Simulation summary

PBEsol+SOC gives Fe4PtNi (P6/mmm) a density of states N(E) averaged over approximately E_F ± 0.2 eV of 1.241 states/eV per atom, a maximum site-projected spin moment of 1.840 μB and a maximum absolute local orbital moment of 0.043 μB.
GGA-PBEsol predicts that TmMn₂Sn₂ (I4/mmm, #139) has a crystallographic density D_x of 8.583 g cm⁻³, an average nearest-neighbor distance of 2.706 Å, a cell length a of 4.075 Å, a c of 12.03 Å and an average nearest-neighbor distance at the 5-coordinate Sn site of 2.634 Å.
LDA gives SrCu2O2 (I41/amd) a hole effective mass (harmonic mean over directions) of 0.731 m0.
PET-MAD-S 1.6 (machine-learned potential) predicts that Pd3Zn2In (P4/mmm) has a single-crystal elastic constant C44 of 67.70 GPa and a Poisson's ratio from the Hill-averaged bulk and shear moduli of 0.367.
r²SCAN gives UWN₄ (P4/mmm, #123) a cell length a of 3.596 Å, a c of 5.064 Å, a crystallographic density D_x of 12.12 g cm⁻³, an average nearest-neighbor distance of 2.174 Å, a d_min(N–first shell) of 2.162 Å and a distance from nitrogen to the furthest atom in its first coordination sphere of 2.664 Å.
MACE-MPA-0 (machine-learned potential) gives Ag₃InAl₂Se₆ (I4̄2d, #122) (remark: without LO-TO splitting) a maximum zone-center phonon frequency (no LO-TO splitting) of 347 cm⁻¹.
PET-OMat-S (machine-learned potential) gives B₅P₂Bi₂Sb (R3m, #160) ((112̄0) in-plane biaxial strain of -2.4%) a cell volume per atom of 16.0 Å^3/atom.
MACE-MPA-0 (machine-learned potential) predicts that MoMnOsZn (F4̄3m, #216) has a Voigt–Reuss–Hill shear modulus of 68.68 GPa, an E_VRH of 185.9 GPa, a single-crystal elastic constant C11 of 255.4 GPa, a single-crystal elastic constant C12 of 189.2 GPa, a single-crystal elastic constant C44 of 111.4 GPa and a Poisson's ratio from the Hill-averaged bulk and shear moduli of 0.353.